Calculations on pyrochlore Lu$_{2}$Ti$_{2}$O$_{7}$ (under 4.5 GPa pressure) with r2SCAN meta-GGA yield a minimum optical phonon frequency ω$_{min}$ at the Γ point (imaginary modes negative) of 26.97 cm⁻¹, a relative permittivity ε$_{r}$ (electronic contribution, averaged over directions) of 5.471, a zero-frequency electronic refractive index (directional average) of 2.339 and a birefringence Δn (n$_{e}$ − n$_{o}$) of 0.000.
Calculations on Cs$_{2}$MgBrClI$_{2}$ (#71) with PET-MAD-S 1.6+D3(BJ) (machine-learned potential) yield a minimum optical phonon frequency ω$_{min}$ at the Γ point (imaginary modes negative) of 33.18 cm⁻¹.